Relaxed structures from a DFT study of interstitial H in Ga3AlP4 (P-43m)

They can include metastable forms and reference structures, such as a clean host or a free molecule. Learned potentials proposed many of the starting structures, and made any amorphous part.

A periodic cell (Al6Ga18HP24, charge +1), relaxed in r2SCAN with forces of up to 0.33 eV/Å left:
49
Lattice="-5.4595 -5.4595 5.4595 -5.4595 5.4595 5.4595 -5.4595 0 -10.9189" pbc="T T T"
P -6.872 1.332 -6.788
Ga -8.098 -2.697 -5.55
Al -10.907 0.011 -5.464
Al -5.436 0 -5.445
Ga -8.219 2.738 -5.43
P -9.346 -4.273 -4.302
P -6.815 -1.367 -4.096
P -9.558 1.363 -4.092
P -4.087 1.357 -4.085
H -10.105 -3.367 -3.541
Ga -8.179 0.012 -2.75
Ga -5.452 -2.724 -2.72
Ga -2.728 -0.014 -2.73
Ga -10.898 2.744 -2.75
Ga -5.446 2.711 -2.721
Ga -11.249 -2.414 -2.404
P -6.819 -4.088 -1.362
P -4.092 -1.365 -1.36
P -12.238 1.356 -1.408
P -6.826 1.359 -1.367
P -9.55 4.095 -1.364
P -9.526 -1.325 -1.319
Ga -8.183 -2.751 0.022
Al -10.904 0.041 0.039
Al -5.466 -0.011 -0.007
Ga -8.185 2.723 0.001
P -12.25 -1.388 1.357
P -6.83 -1.363 1.364
P -9.542 1.383 1.39
P -4.107 1.356 1.355
P -6.824 4.09 1.363
Ga -5.472 -2.721 2.728
Ga -8.19 -0.009 2.736
Ga -2.754 -0.008 2.698
Ga -5.468 2.712 2.714
Ga -13.579 -0.056 2.766
P -6.832 -4.089 4.087
P -9.558 -1.367 4.099
P -4.096 -1.365 4.091
P -6.824 1.359 4.095
P -4.092 4.072 4.067
Al -5.501 5.404 5.392
Ga -8.213 -2.752 5.453
Al -10.922 -0.004 5.464
Ga -8.192 2.721 5.454
P -6.878 -1.324 6.802
P -9.578 1.386 6.819
P -6.826 4.09 6.82
Ga -8.235 0.045 8.184

A periodic cell (Al6Ga18HP24, charge -1), relaxed in r2SCAN:
49
Lattice="-5.4595 -5.4595 5.4595 -5.4595 5.4595 5.4595 -5.4595 0 -10.9189" pbc="T T T"
Ga -8.198 -0.004 -8.176
P -9.549 -1.366 -6.799
P -6.833 1.372 -6.825
Al -10.924 -5.427 -5.451
Al -10.919 -0.001 -5.451
Ga -8.128 -2.785 -5.418
Al -5.485 0.013 -5.436
Ga -8.201 2.706 -5.45
P -9.577 -4.074 -4.066
P -6.855 -1.323 -4.063
P -9.569 1.362 -4.082
Ga -10.923 2.755 -2.752
Ga -10.908 -2.682 -2.68
Ga -8.25 -0.006 -2.662
Ga -2.741 -0.001 -2.718
Ga -5.465 2.705 -2.717
P -12.313 1.395 -1.468
P -4.123 -1.36 -1.372
P -15.014 -1.348 -1.353
P -6.869 -4.076 -1.341
P -6.828 1.363 -1.343
P -9.581 4.099 -1.338
P -9.672 -1.261 -1.246
Ga -8.242 -2.68 -0.006
Al -5.459 0.002 0.013
Ga -8.17 2.754 0.005
Al -11.154 0.251 0.238
H -12.142 1.277 1.211
P -1.372 -1.34 1.349
P -9.553 -4.091 1.372
P -12.323 -1.437 1.408
P -6.822 -1.363 1.374
P -9.458 1.401 1.406
P -4.098 1.373 1.378
P -6.813 4.119 1.373
Ga -5.45 -2.71 2.737
Ga -13.651 0.001 2.726
Ga -10.971 2.675 2.676
Ga -5.461 2.745 2.739
Ga -8.158 0.003 2.752
P -6.827 -4.082 4.088
P -9.563 -1.353 4.101
P -6.814 1.379 4.116
Ga -8.202 2.76 5.449
Ga -8.195 -2.728 5.461
Al -10.938 0.031 5.455
P -6.832 -1.369 6.822
P -9.565 1.383 6.807
Ga -8.209 0.002 8.153

A periodic cell (Al6Ga18HP24, atomic moments summing to 0.5 μB), relaxed in r2SCAN with forces of up to 0.10 eV/Å left:
49
Lattice="-5.4595 -5.4595 5.4595 -5.4595 5.4595 5.4595 -5.4595 0 -10.9189" pbc="T T T"
P -6.836 1.375 -6.815
Ga -8.212 2.726 -5.453
Ga -8.197 -2.72 -5.443
Al -5.477 0.017 -5.44
P -9.572 -4.075 -4.077
P -6.844 -1.343 -4.074
P -9.572 1.373 -4.078
P -4.103 1.376 -4.08
Ga -10.929 -2.707 -2.705
Ga -5.475 -2.72 -2.721
Ga -8.216 0.01 -2.701
Ga -2.742 0.014 -2.711
Ga -5.466 2.727 -2.706
Ga -10.926 2.756 -2.727
P -12.307 1.389 -1.385
P -6.845 -4.075 -1.348
P -9.596 -1.327 -1.323
P -4.111 -1.345 -1.349
P -6.84 1.372 -1.345
P -9.572 4.112 -1.347
Ga -8.214 -2.707 0.011
Al -5.473 0.014 0.021
Ga -8.192 2.756 0.008
Al -10.981 0.057 0.063
H -12.071 1.206 1.144
P -12.308 -1.389 1.389
P -6.837 -1.355 1.379
P -1.381 -1.344 1.374
P -9.534 1.388 1.389
P -4.11 1.381 1.381
P -6.833 4.116 1.381
Ga -5.471 -2.711 2.747
Ga -13.658 0.016 2.737
Ga -2.746 0.015 2.742
Ga -5.473 2.747 2.744
Ga -8.189 0.006 2.754
P -6.839 -4.076 4.108
P -9.569 -1.35 4.11
P -4.109 -1.346 4.11
P -6.835 1.384 4.113
P -4.111 4.111 4.112
Al -5.475 -5.437 5.474
Ga -8.204 -2.716 5.474
Al -10.935 0.021 5.471
Al -5.476 0.014 5.474
Ga -8.204 2.75 5.471
P -6.837 -1.354 6.837
P -9.57 1.385 6.835
Ga -8.214 0.004 8.19

A periodic cell (Al6Ga18HP24, charge +1), relaxed in r2SCAN with forces of up to 0.38 eV/Å left:
49
Lattice="-5.4595 -5.4595 5.4595 -5.4595 5.4595 5.4595 -5.4595 0 -10.9189" pbc="T T T"
Al -5.468 -0.008 -10.868
P -6.838 -1.374 -9.534
Ga -8.182 -0.016 -8.171
P -9.56 -1.364 -6.799
P -6.847 1.366 -6.797
P -9.572 4.102 -6.8
Al -10.889 0.052 -5.48
Ga -8.201 -2.7 -5.396
Al -5.478 -0.004 -5.435
Ga -8.209 2.735 -5.438
P -9.567 -4.083 -4.059
P -6.833 -1.351 -4.053
P -9.562 1.377 -4.059
P -4.113 1.364 -4.078
P -12.128 -1.177 -3.855
Ga -2.752 -0.036 -2.751
Ga -5.518 2.725 -2.757
Ga -5.471 -2.73 -2.707
Ga -8.198 0.002 -2.701
Ga -10.93 2.743 -2.699
Ga -10.863 -2.753 -2.618
Ga -13.68 0.1 -2.605
P -6.829 -4.097 -1.345
P -9.533 -1.35 -1.299
P -4.103 -1.369 -1.347
P -12.282 1.421 -1.287
P -6.839 1.369 -1.349
P -9.568 4.102 -1.341
Ga -8.189 -2.748 0.029
Al -10.925 0.012 0.039
Al -5.507 -0.034 0.003
Ga -8.21 2.723 0.005
P -12.315 -1.351 1.368
P -6.841 -1.379 1.388
P -4.149 1.321 1.398
P -9.56 1.374 1.392
P -6.839 4.079 1.363
Ga -5.455 -2.707 2.734
Ga -8.183 0.007 2.726
Ga -5.484 2.755 2.745
Ga -13.662 0 2.758
P -6.799 -4.14 4.063
P -9.611 -1.34 4.06
P -6.838 1.371 4.104
Ga -8.507 -3.046 5.138
Al -10.941 0.004 5.495
Ga -8.201 2.73 5.477
H -7.614 -2.011 6.444
P -9.558 1.367 6.848

A periodic cell (Al6Ga18HP24, charge +1), relaxed in r2SCAN with forces of up to 0.46 eV/Å left:
49
Lattice="-5.4595 -5.4595 5.4595 -5.4595 5.4595 5.4595 -5.4595 0 -10.9189" pbc="T T T"
Ga -8.198 -0.029 -8.178
P -9.555 -1.373 -6.795
P -6.835 1.343 -6.819
Al -5.477 -0.052 -5.484
Ga -8.238 2.703 -5.497
Ga -8.192 -2.75 -5.447
Al -10.917 -0.015 -5.442
Al -10.922 5.442 -5.442
P -9.553 -4.114 -4.082
P -6.827 -1.39 -4.083
P -4.069 1.299 -4.13
P -9.562 1.352 -4.086
P -12.289 4.08 -4.086
P -12.248 -1.371 -4.039
Ga -5.789 2.389 -3.057
Ga -10.911 -2.764 -2.704
Ga -8.239 -0.062 -2.738
Ga -13.644 -0.013 -2.705
Ga -2.733 -0.033 -2.687
Ga -10.935 2.705 -2.732
P -4.099 -1.393 -1.351
P -9.567 4.061 -1.373
P -9.566 -1.399 -1.342
P -6.882 1.298 -1.338
P -12.284 1.352 -1.348
Ga -8.18 -2.73 -0.002
Al -10.91 -0.01 -0.004
Al -5.445 -0.029 0.01
Ga -8.212 2.734 0.009
P -12.338 -1.359 1.324
P -6.822 -1.384 1.379
P -9.559 1.349 1.374
P -4.101 1.347 1.38
P -6.835 4.077 1.381
Ga -8.147 0.028 2.704
Ga -10.922 2.712 2.74
Ga -5.461 2.716 2.737
Ga -5.456 -2.724 2.772
Ga -13.672 -0.017 2.757
H -10.261 -2.07 3.662
P -6.825 -4.105 4.112
P -12.285 1.346 4.103
P -6.815 1.361 4.114
P -4.114 4.09 4.088
P -9.379 -1.203 4.321
Ga -8.19 2.716 5.477
Ga -8.112 -2.774 5.56
Al -10.952 0.067 5.562
P -9.545 1.387 6.881

A periodic cell (Al6Ga18HP24, charge -1), relaxed in r2SCAN with forces of up to 0.15 eV/Å left:
49
Lattice="-5.4595 -5.4595 5.4595 -5.4595 5.4595 5.4595 -5.4595 0 -10.9189" pbc="T T T"
Ga -8.187 -0.006 -8.175
P -9.568 -1.367 -6.79
P -6.858 1.366 -6.783
P -9.647 4.193 -6.71
Ga -8.131 -2.701 -5.456
Al -5.449 0.029 -5.454
Ga -8.22 2.781 -5.461
Al -10.926 0.017 -5.433
Al -11.109 -5.209 -5.208
H -12.036 -4.151 -4.168
P -9.39 -4.079 -4.068
P -6.785 -1.339 -4.08
P -9.533 1.371 -4.087
P -12.304 4.037 -4.046
Ga -11.022 -2.879 -2.879
Ga -13.69 -0.001 -2.658
Ga -8.197 -0.016 -2.711
Ga -2.721 0.003 -2.744
Ga -10.903 2.707 -2.719
P -9.596 -1.393 -1.405
P -6.815 1.369 -1.367
P -9.541 4.109 -1.361
P -6.793 -4.075 -1.337
P -4.078 -1.35 -1.349
P -12.26 1.365 -1.346
Ga -8.199 -2.689 -0.024
Al -10.888 -0.012 -0.002
Al -5.445 0.032 0.016
Ga -8.175 2.736 0.001
P -9.533 -4.082 1.355
P -12.253 -1.37 1.373
P -6.816 -1.345 1.351
P -9.537 1.371 1.368
P -4.091 1.392 1.393
P -6.811 4.097 1.367
Ga -10.9 -2.73 2.73
Ga -5.454 -2.711 2.721
Ga -8.179 0.001 2.734
Ga -10.897 2.739 2.738
Ga -13.576 -0.007 2.759
Ga -5.43 2.778 2.779
P -6.842 -4.056 4.034
P -9.556 -1.352 4.1
P -6.815 1.371 4.094
Ga -8.163 -2.731 5.469
Al -10.903 0.011 5.476
Ga -8.18 2.713 5.471
P -6.86 -1.313 6.838
P -9.55 1.369 6.844

A periodic cell (Al6Ga18HP24, charge +1), relaxed in r2SCAN with forces of up to 0.37 eV/Å left:
49
Lattice="-5.4595 -5.4595 5.4595 -5.4595 5.4595 5.4595 -5.4595 0 -10.9189" pbc="T T T"
Ga -8.126 -0.05 -8.176
P -9.526 -1.378 -6.823
P -6.796 1.348 -6.82
P -9.525 4.072 -6.831
Ga -8.173 -2.756 -5.467
Al -10.89 -0.016 -5.455
Al -5.455 -0.035 -5.46
Ga -8.164 2.71 -5.456
Al -10.885 5.421 -5.449
P -9.538 -4.108 -4.097
P -12.252 -1.361 -4.076
P -6.813 -1.393 -4.104
P -9.525 1.347 -4.098
P -12.232 4.064 -4.086
Ga -8.175 -0.033 -2.752
Ga -10.901 -2.751 -2.729
Ga -13.621 -0.01 -2.722
Ga -10.879 2.697 -2.727
Ga -3.003 0.314 -2.443
P -9.54 -1.374 -1.374
P -6.801 1.316 -1.393
P -12.261 1.355 -1.367
P -9.531 4.076 -1.356
P -4.113 -1.401 -1.326
Ga -8.207 2.631 -0.057
Ga -8.162 -2.715 -0.019
Al -10.908 -0.016 -0.007
Al -5.469 -0.015 0.034
P -6.637 3.866 1.224
P -9.574 -4.056 1.337
P -12.279 -1.36 1.364
P -6.827 -1.379 1.381
P -9.547 1.338 1.376
P -4.006 1.289 1.353
H -7.471 4.363 2.254
Ga -10.944 -2.704 2.739
Ga -5.421 -2.714 2.713
Ga -13.645 -0.014 2.729
Ga -8.178 -0.011 2.744
Ga -5.326 2.604 2.747
Ga -10.92 2.713 2.712
P -6.763 -4.06 4.13
P -9.543 -1.38 4.114
P -6.796 1.344 4.094
P -12.277 1.355 4.096
Ga -8.156 -2.709 5.501
Al -10.873 0.049 5.452
Ga -8.13 2.723 5.47
P -9.517 1.37 6.831

A periodic cell (Al6Ga18HP24, charge +1), relaxed in r2SCAN with forces of up to 0.34 eV/Å left:
49
Lattice="-5.4595 -5.4595 5.4595 -5.4595 5.4595 5.4595 -5.4595 0 -10.9189" pbc="T T T"
Ga -8.137 -0.044 -8.165
P -6.82 1.373 -6.838
Ga -8.185 -2.733 -5.473
Al -10.894 0.004 -5.458
Al -5.458 -0.001 -5.474
Ga -8.18 2.71 -5.45
Al -10.909 -5.418 -5.439
P -9.542 -4.079 -4.089
P -6.824 -1.364 -4.117
P -9.547 1.364 -4.099
P -12.26 4.081 -4.115
Ga -2.769 0.045 -2.757
Ga -10.91 -2.726 -2.74
Ga -8.186 -0.009 -2.746
Ga -10.907 2.719 -2.734
P -9.551 -1.366 -1.383
P -4.084 -1.408 -1.437
P -12.284 1.364 -1.381
P -6.818 1.367 -1.393
P -9.551 4.094 -1.376
P -14.978 -1.322 -1.335
Al -5.485 -0.087 -0.115
Ga -8.187 -2.732 -0.026
Al -10.922 -0.012 -0.03
Ga -8.202 2.705 -0.027
P -3.912 1.18 1.128
P -9.569 -4.071 1.338
P -12.287 -1.359 1.347
P -6.818 -1.37 1.343
P -9.563 1.354 1.328
P -6.866 4.141 1.32
H -4.86 1.98 1.8
Ga -10.925 -2.72 2.704
Ga -5.44 -2.717 2.7
Ga -13.648 -0.007 2.72
Ga -8.205 -0.001 2.675
Ga -10.932 2.704 2.682
Ga -5.771 3.053 3.039
P -6.791 -4.097 4.045
P -9.55 -1.36 4.065
P -4.092 -1.363 4.084
P -6.862 1.337 4.113
P -12.282 1.361 4.075
Ga -8.116 -2.686 5.367
Al -10.899 0.017 5.431
Ga -8.216 2.737 5.468
P -6.814 -1.362 6.809
P -9.555 1.366 6.814
Ga -8.174 0.018 8.154

A periodic cell (Al6Ga18HP24, charge -1), relaxed in r2SCAN with forces of up to 0.13 eV/Å left:
49
Lattice="-5.4595 -5.4595 5.4595 -5.4595 5.4595 5.4595 -5.4595 0 -10.9189" pbc="T T T"
Ga -8.156 0.004 -8.187
P -9.538 -1.345 -6.822
P -6.8 1.37 -6.82
Ga -8.173 -2.714 -5.464
Al -5.414 0.012 -5.469
Al -10.869 0.029 -5.439
Ga -8.119 2.773 -5.442
P -9.522 -4.097 -4.111
P -12.244 -1.358 -4.091
P -6.773 -1.37 -4.111
P -9.492 1.389 -4.093
P -12.25 4.109 -4.099
Ga -10.884 -2.755 -2.734
Ga -5.434 -2.7 -2.682
Ga -8.153 -0.002 -2.72
Ga -2.69 -0.013 -2.746
Ga -10.879 2.718 -2.704
P -14.992 -1.363 -1.364
P -9.485 -1.431 -1.396
P -12.326 1.397 -1.399
P -6.762 1.373 -1.39
P -9.516 4.142 -1.402
P -4.057 -1.338 -1.334
H -9.608 1.294 -1.133
Al -10.651 0.242 -0.201
Ga -8.3 2.6 -0.089
Ga -8.154 -2.757 0.003
Al -16.353 0.008 -0.011
Al -5.423 0.031 0.009
P -12.15 -1.266 1.259
P -6.835 4.065 1.328
P -9.525 -4.089 1.377
P -6.8 -1.347 1.364
P -4.064 1.38 1.385
P -9.509 1.38 1.515
Ga -10.903 -2.681 2.689
Ga -5.432 -2.716 2.725
Ga -13.567 -0.005 2.675
Ga -5.453 2.761 2.72
Ga -8.142 -0.007 2.793
P -6.796 -4.088 4.084
P -9.526 -1.373 4.116
P -12.247 1.358 4.098
P -6.776 1.379 4.122
Ga -8.157 -2.732 5.467
Al -10.909 -0.015 5.475
Ga -8.158 2.742 5.471
P -9.539 1.368 6.818
Ga -8.184 -0.002 8.182

A periodic cell (Al6Ga18HP24, charge +1), relaxed in r2SCAN with forces of up to 0.53 eV/Å left:
49
Lattice="-5.4595 -5.4595 5.4595 -5.4595 5.4595 5.4595 -5.4595 0 -10.9189" pbc="T T T"
P -6.858 1.369 -6.782
P -9.591 4.09 -6.763
Ga -8.325 -2.604 -5.392
Al -5.487 0.02 -5.416
Ga -8.222 2.717 -5.423
P -9.58 -4.079 -4.056
P -6.855 -1.342 -4.055
P -4.119 1.375 -4.053
P -12.307 -1.364 -4.044
P -9.586 1.38 -4.04
Ga -10.906 2.838 -2.755
Ga -10.962 -2.743 -2.689
Ga -5.5 -2.711 -2.68
Ga -8.196 0.04 -2.686
Ga -2.758 0.014 -2.681
Ga -5.468 2.72 -2.66
P -9.541 -1.392 -1.36
P -12.447 1.588 -1.443
P -6.828 -4.091 -1.317
P -4.127 -1.352 -1.324
P -6.843 1.375 -1.306
P -9.57 4.124 -1.317
H -11.592 1.205 -0.379
Al -5.478 0.01 0.05
Ga -8.202 2.748 0.035
Ga -8.185 -2.744 0.052
Al -10.701 -0.255 0.268
P -12.334 -1.391 1.438
P -6.846 -1.352 1.405
P -1.406 -1.312 1.377
P -9.543 1.388 1.445
P -4.123 1.387 1.407
P -6.855 4.112 1.413
Ga -5.496 -2.712 2.776
Ga -13.666 0.035 2.782
Ga -8.179 -0.002 2.809
Ga -2.77 0.023 2.767
Ga -5.494 2.74 2.766
P -6.852 -4.073 4.131
P -9.577 -1.348 4.146
P -4.183 -1.29 4.13
P -6.857 1.399 4.149
Al -5.489 -5.425 5.485
Ga -8.219 -2.721 5.499
Al -10.932 0.008 5.521
Al -5.521 0.045 5.521
Ga -8.226 2.75 5.502
P -9.567 1.382 6.893
Ga -8.241 -0.061 8.231

A periodic cell (Al6Ga18HP24, charge +1), relaxed in r2SCAN with forces of up to 0.20 eV/Å left:
49
Lattice="-5.4595 -5.4595 5.4595 -5.4595 5.4595 5.4595 -5.4595 0 -10.9189" pbc="T T T"
Ga -8.224 0.033 -8.15
P -6.851 1.372 -6.774
P -9.599 4.101 -6.758
Ga -8.304 -2.618 -5.392
Al -10.963 0.043 -5.406
Al -5.487 0.023 -5.404
Ga -8.225 2.721 -5.429
P -9.576 -4.076 -4.053
P -12.298 -1.356 -4.051
P -6.851 -1.345 -4.045
P -9.584 1.385 -4.038
P -4.118 1.378 -4.042
Ga -10.91 2.841 -2.755
Ga -10.963 -2.742 -2.69
Ga -5.498 -2.716 -2.672
Ga -8.195 0.041 -2.681
Ga -2.759 0.009 -2.681
Ga -5.47 2.724 -2.652
P -12.484 1.581 -1.494
P -9.54 -1.393 -1.356
P -6.831 -4.09 -1.308
P -4.132 -1.349 -1.321
P -6.841 1.375 -1.302
P -9.575 4.127 -1.311
H -11.565 1.158 -0.488
Ga -8.203 2.747 0.033
Ga -8.185 -2.744 0.06
Al -5.48 0.012 0.058
Al -10.675 -0.28 0.308
P -12.344 -1.391 1.447
P -6.853 -1.345 1.414
P -1.408 -1.311 1.38
P -9.539 1.392 1.449
P -4.126 1.39 1.411
P -6.856 4.112 1.41
Ga -5.503 -2.711 2.776
Ga -13.67 0.038 2.792
Ga -8.182 0.007 2.817
Ga -5.495 2.746 2.769
P -6.862 -4.07 4.13
P -4.165 -1.303 4.123
P -9.575 -1.348 4.154
P -6.851 1.402 4.154
Al -5.498 -5.414 5.49
Ga -8.216 -2.719 5.507
Al -10.934 0.011 5.522
Ga -8.227 2.753 5.499
P -9.576 1.39 6.885
Ga -8.263 -0.069 8.202

A periodic cell (Al12Ga36HP48, charge +1), relaxed in r2SCAN:
97
Lattice="5.4595 10.9189 5.4595 5.4595 5.4595 -10.9189 -5.4595 10.9189 -5.4595" pbc="T T T"
P 1.364 15.015 -12.286
Ga 2.743 13.651 -10.92
Al 0.025 16.381 -10.899
Al 5.466 16.381 -10.909
Ga 2.735 19.091 -10.891
P 4.041 9.61 -9.577
P 1.353 12.303 -9.583
P 6.821 12.307 -9.555
P -1.367 15.024 -9.564
P 4.094 15.022 -9.555
P 4.093 20.48 -9.554
P 1.362 17.75 -9.539
H 6.271 7.538 -8.972
Ga -0.01 8.197 -8.186
Ga 2.684 10.978 -8.178
Ga 0.021 13.671 -8.216
Ga 5.454 13.66 -8.184
Ga 2.737 16.381 -8.182
Ga 5.459 19.106 -8.191
Ga 2.73 21.841 -8.184
Ga 5.462 24.561 -8.193
Ga 5.12 8.527 -7.851
P -1.316 12.276 -6.872
P 4.047 6.804 -6.774
P 1.364 9.561 -6.827
P 6.846 9.612 -6.77
P 4.093 12.294 -6.817
P 1.365 15.021 -6.827
P 6.823 15.022 -6.827
P 4.098 17.748 -6.824
P 1.365 20.479 -6.824
P 6.825 20.477 -6.831
P 4.096 23.209 -6.825
Ga 2.73 2.732 -5.463
Al 0.012 10.922 -5.458
Ga -2.636 13.679 -5.549
Ga 2.728 13.659 -5.456
Ga 8.183 13.65 -5.466
Al 0.004 16.382 -5.461
Al 5.451 16.375 -5.463
Ga 2.729 19.109 -5.463
Ga 8.164 19.092 -5.465
Al 5.456 21.835 -5.47
Ga 2.687 8.205 -5.411
Al 5.448 10.968 -5.409
P -3.882 12.095 -4.302
P 1.352 6.813 -4.081
P -1.334 9.527 -4.104
P 4.088 9.565 -4.086
P 1.365 12.29 -4.098
P 6.83 12.309 -4.074
P -1.365 15.019 -4.09
P 4.091 15.02 -4.093
P 9.551 15.015 -4.092
P 1.367 17.741 -4.105
P 6.806 17.75 -4.098
P 4.096 20.476 -4.104
Ga 8.164 16.38 -2.752
Ga -0.002 19.096 -2.75
Ga -2.728 5.461 -2.733
Ga 2.738 5.466 -2.729
Ga 0.016 8.178 -2.715
Ga 5.456 8.198 -2.721
Ga -2.652 10.855 -2.691
Ga 2.726 10.931 -2.721
Ga 0.01 13.653 -2.73
Ga 5.451 13.661 -2.72
Ga 2.73 16.383 -2.73
Ga 2.734 21.84 -2.749
P 1.365 4.097 -1.369
P -1.361 6.822 -1.364
P 4.097 6.827 -1.362
P 1.364 9.563 -1.363
P -1.357 12.294 -1.36
P 4.096 12.289 -1.359
P 1.367 15.019 -1.367
P 6.827 15.023 -1.366
P -1.36 17.745 -1.363
P 4.099 17.743 -1.365
P 1.379 20.451 -1.396
Al 0.024 5.48 0.001
Ga 2.735 8.199 -0.005
Al 5.46 10.921 -0.001
Ga 2.73 13.652 0
Al 0.004 16.375 -0.001
Al 5.457 16.377 -0.002
Ga 2.733 19.097 -0.002
P 4.093 9.561 1.364
P 1.366 12.291 1.363
P 6.824 12.289 1.358
P 4.094 15.019 1.363
P 1.364 17.745 1.36
Ga 2.731 5.49 2.711
Ga 2.726 10.923 2.726
Ga 5.463 13.652 2.718
P 4.096 12.296 4.091
Al 5.424 10.853 5.387

A periodic cell (Al12Ga36HP48, charge -1), relaxed in r2SCAN:
97
Lattice="5.4595 10.9189 5.4595 5.4595 5.4595 -10.9189 -5.4595 10.9189 -5.4595" pbc="T T T"
P 1.346 17.732 -15.013
Ga 2.727 10.917 -13.646
Ga -0.001 13.653 -13.635
P 4.086 12.276 -12.267
P 1.348 15.03 -12.273
P 4.094 17.731 -12.276
Ga 2.732 8.19 -10.907
Al 5.442 10.905 -10.907
Ga 2.718 13.65 -10.923
Al -0.027 16.386 -10.921
Al 5.454 16.373 -10.921
Ga 2.732 19.093 -10.919
Al 5.458 27.29 -10.913
P 1.373 12.277 -9.563
P -1.383 15.028 -9.562
P 4.096 15.006 -9.557
P 1.359 17.733 -9.558
P 4.088 20.47 -9.556
P 4.07 9.564 -9.529
P 6.797 23.188 -9.546
Ga 2.727 5.469 -8.19
Ga 5.443 8.178 -8.197
Ga 5.462 13.642 -8.192
Ga 0.004 13.657 -8.233
Ga 2.732 16.371 -8.192
Ga 8.188 16.383 -8.186
Ga -0.001 19.099 -8.195
Ga 5.459 19.105 -8.192
Ga 2.724 21.831 -8.188
Ga 0.02 8.241 -8.132
Ga 2.676 10.895 -8.134
P -1.38 12.305 -6.933
P 4.069 6.845 -6.815
P 6.826 9.543 -6.834
P 4.108 12.275 -6.835
P 1.368 15.006 -6.83
P 6.819 15.022 -6.82
P 4.098 17.739 -6.825
P 9.555 17.741 -6.816
P 1.356 20.47 -6.821
P 6.821 20.47 -6.822
P 4.09 23.195 -6.823
P 1.249 9.667 -6.712
Al -0.005 5.461 -5.451
Ga 2.676 8.24 -5.482
Al 5.46 10.905 -5.465
Ga 8.186 13.645 -5.462
Ga 2.776 13.656 -5.469
Al -0.001 16.371 -5.462
Ga 2.731 19.1 -5.459
Al 5.456 21.833 -5.453
Ga -2.677 13.587 -5.442
Al 5.469 16.397 -5.443
Al -0.246 11.161 -5.212
H -1.245 12.162 -4.213
P 1.374 6.821 -4.1
P -1.402 9.453 -4.064
P 4.099 9.544 -4.097
P 1.474 12.31 -4.082
P 6.818 12.278 -4.1
P -1.363 15.028 -4.099
P 4.107 15.033 -4.092
P 9.546 15.009 -4.094
P 1.36 17.739 -4.1
P 6.815 17.771 -4.075
P 4.092 20.461 -4.1
Ga -2.71 10.909 -2.755
Ga -0.014 13.592 -2.785
Ga 2.72 21.832 -2.761
Ga 0.004 2.738 -2.713
Ga 2.712 5.449 -2.715
Ga 0 8.15 -2.724
Ga 2.761 10.914 -2.722
Ga 5.459 13.648 -2.73
Ga 2.723 16.374 -2.722
Ga 0.002 19.108 -2.728
P 4.098 6.819 -1.367
P 1.361 9.553 -1.375
P 4.101 12.289 -1.35
P 1.346 15.01 -1.376
P 6.819 15.02 -1.365
P -1.362 17.74 -1.362
P 4.098 17.736 -1.371
P 1.369 20.47 -1.363
P 1.361 4.09 -1.334
Ga 2.728 8.186 -0.009
Al 5.454 10.919 0.003
Ga 8.183 13.646 -0.001
Ga 2.717 13.659 -0.006
Al 0.001 16.363 -0.001
Ga 2.718 19.066 0.002
P 1.361 6.824 1.355
P 4.088 9.553 1.365
P 1.362 12.28 1.359
P 6.805 12.287 1.357
P 4.091 15.009 1.367
Ga 2.731 5.461 2.724

A periodic cell (Al12Ga36HP48, atomic moments summing to 0.5 μB), relaxed in r2SCAN:
97
Lattice="5.4595 10.9189 5.4595 5.4595 5.4595 -10.9189 -5.4595 10.9189 -5.4595" pbc="T T T"
P 1.357 17.74 -15.017
Ga 2.728 10.924 -13.647
Ga 2.724 16.375 -13.643
P 4.093 12.282 -12.275
P 1.35 15.014 -12.273
Ga 2.728 8.19 -10.919
Al -0.002 10.916 -10.917
Al 5.45 10.918 -10.905
Ga 2.727 13.649 -10.917
Al -0.009 16.383 -10.913
Al 5.46 16.373 -10.911
Ga 2.731 19.103 -10.922
Al 5.452 21.836 -10.913
P 1.361 12.285 -9.557
P -1.373 15.018 -9.553
P 4.092 15.012 -9.55
P 1.364 17.743 -9.556
P 6.822 17.745 -9.554
P 4.088 20.471 -9.554
P 6.813 23.202 -9.553
P 4.085 9.553 -9.544
Ga 2.727 5.462 -8.187
Ga -0.003 8.198 -8.18
Ga 5.459 8.188 -8.187
Ga 2.724 10.925 -8.18
Ga 5.461 13.649 -8.187
Ga 0.003 13.655 -8.2
Ga 2.727 16.378 -8.187
Ga 8.188 16.379 -8.187
Ga 0.002 19.106 -8.189
Ga 5.457 19.107 -8.188
Ga 2.729 21.84 -8.19
Ga 5.453 24.567 -8.185
P -1.377 12.296 -6.851
P 4.09 6.83 -6.822
P 1.35 9.573 -6.81
P 6.826 9.556 -6.825
P 4.101 12.285 -6.82
P 1.361 15.014 -6.823
P 6.821 15.019 -6.821
P 4.096 17.74 -6.824
P 9.554 17.742 -6.822
P 1.364 20.475 -6.826
P 6.822 20.476 -6.826
P 4.093 23.2 -6.819
Al -0.001 5.457 -5.457
Ga 2.724 8.197 -5.457
Al 5.461 10.916 -5.457
Ga 8.187 13.648 -5.46
Ga -2.738 13.653 -5.461
Ga 2.741 13.656 -5.464
Al 0 16.382 -5.459
Al 5.462 16.384 -5.452
Al 10.913 16.374 -5.457
Ga 2.73 19.106 -5.463
Al -0.033 10.951 -5.422
H -1.117 12.087 -4.351
P 1.361 6.825 -4.097
P -1.378 9.528 -4.082
P 4.096 9.556 -4.091
P 1.394 12.297 -4.082
P 6.82 12.285 -4.097
P -1.363 15.019 -4.099
P 4.095 15.02 -4.093
P 9.548 15.014 -4.093
P 1.363 17.747 -4.097
P 6.822 17.753 -4.089
P 4.09 20.474 -4.096
Ga -0.006 2.732 -2.727
Ga 2.725 5.465 -2.727
Ga 0.001 8.177 -2.722
Ga 2.741 10.915 -2.718
Ga 5.457 13.647 -2.729
Ga 0.003 13.653 -2.723
Ga 2.73 16.384 -2.728
Ga 0 19.108 -2.727
Ga 2.72 21.834 -2.738
P 1.35 4.109 -1.365
P 4.096 6.827 -1.363
P 1.361 9.556 -1.367
P -1.357 12.277 -1.359
P 4.098 12.286 -1.355
P 1.368 15.027 -1.356
P 6.822 15.014 -1.365
P -1.364 17.743 -1.363
P 4.096 17.742 -1.36
P 1.365 20.475 -1.361
Ga 2.728 8.19 0
Al 5.459 10.913 0.003
Ga 8.187 13.647 0.001
Ga 2.728 13.651 0.003
Ga 2.723 19.096 0.001
P 1.364 6.827 1.364
P 4.093 9.554 1.366
P 6.815 12.287 1.363
P 4.091 15.018 1.366
Ga 2.732 5.461 2.729
